DFT results

Calculations on a Be(Co) center in Co2B (No. 140) (1 in every 16 substituted) with r2SCAN yield an electronic density of states near the Fermi level (within about 0.4 eV) of 0.650 states/eV per atom, a spin polarization ratio near the Fermi energy of -59.61 %, a net spin magnetization integrated over the cell of 18.75 μ_B and a maximum site-projected spin moment of 1.493 μ_B.
Calculations on LuCuIn (P-62m) with PBEsol (remark: doubtful) yield an electronic density of states near the Fermi level (within about 0.2 eV) of 0.397 states/eV per atom.
Calculations on a Sb(P) center (site 1 of 2) in hexagonal ZrP (No. 194) (1 in every 16 substituted) with TM (remark: doubtful: it includes the strain energy of another functional's geometry) yield a substitution energy E_sub of 2.61 eV.
Calculations on Ca3La5Se8 (R-3m) with PBEsol+D3(BJ) yield an electronic density of states near the Fermi level (within about 0.4 eV) of 0.490 states/eV per atom.
Calculations on Nb8CN4 (No. 123) with MVS yield an electronic density of states near the Fermi level (within about 0.4 eV) of 0.548 states/eV per atom.
With r²SCAN+D3(BJ), we obtain for an I(Se) center (site 3 of 4) in Mo3ReS4Se4 (No. 156) (1 in every 12 substituted) an electronic density of states near the Fermi level (within about 0.4 eV) of 0.451 states/eV per atom.
With HSE06, we obtain for CaGa2As2O7 (R32) a calculated bandgap energy of 5.33 eV.
Calculations on a neutral V(S) center in HfSnS2Te2 (No. 164) (supercell size: 24 atoms) with LDA yield an electronic density of states near the Fermi level (within about 0.4 eV) of 0.242 states/eV per atom.